Task: estimate the DFT-HSE06 result for a vacancy of Al in theta-Al2O3 (C2/m) (charge +2, spin 3/2, on the Al site with 4 O at a mean 1.77 Å, about C1 symmetry, nucleus: Al with 6 O at 1.78 to 2.10 Å, part of the defect, 3.49 Å from the atom with the most spin) (remark: a lower, rearranged state exists; the state is in doubt; the ground state is unsure; the isotropic part lacks core polarization).
Answer: isotropic ²⁷Al HFCC -11.0 MHz and axial hyperfine coupling constant b of ²⁷Al with A∥ = a + 2b 0.47 MHz

Task: estimate the DFT-HSE06 result for Cl on N's site in wurtzite AlN (P63mc) (charge -1, spin 1/2, about Cs symmetry, nucleus: Al with 4 N at 1.83 to 1.90 Å, 5.22 Å from the atom with the most spin, mean of 4 alike) (remark: the isotropic part lacks core polarization).
Answer: isotropic ²⁷Al HFCC 18.4 MHz and axial hyperfine coupling constant b of ²⁷Al with A∥ = a + 2b 0.92 MHz